With rVV10, we obtain for CS2 (space group R-3c) (at 1 GPa) a V/N of 23 Å3/atom.
Calculations on ScCrW4 (space group Cm) (at 3 gigapascals) with HSE06 hybrid DFT yield a V/N of 16 Å3/atom.
Calculations on Zr2Se3 (space group R-3) with r2SCAN meta-GGA (remark: doubtful) yield a V/N of 24 Å3/atom.
Calculations on Bi3As5Te6 (space group Pm) (biaxially strained by -2% in the (001) plane) with GGA-PBEsol yield a V/N of 28 Å3/atom.
With GGA-PBEsol, we obtain for Ba2SrS3 (space group P-3m1) a V/N of 30 Å3/atom.
With SOGGA, we obtain for ZrGe (space group F-43m) a V/N of 28 Å3/atom.
With GGA-PBEsol, we obtain for La4GeSi3 (space group Pmm2) (+0.75% biaxial strain in the (001) plane) a V/N of 25 Å3/atom.
With GGA-PBEsol, we obtain for Hf7TiC2N2 (space group Pmm2) a V/N of 15 Å3/atom.